{"formula": "Si vacancy near the SiO2/4H-SiC interface, with SiO2 on both polar faces", "case": "distance from interface 1 0.7 Å, within 4H-SiC, (0001) Si-face in contact with SiO2", "xc": "r2SCAN", "remark": "one site in one model; a metastable level in HSE06; includes a wider rearrangement of the stack; its rebonding leaves an atom further out short of a bond; a broken-symmetry spin state; the same calculation in HSE06 missed its lab check", "transition level above valence band of 4H-SiC (-1/-2) [eV]": 1.67}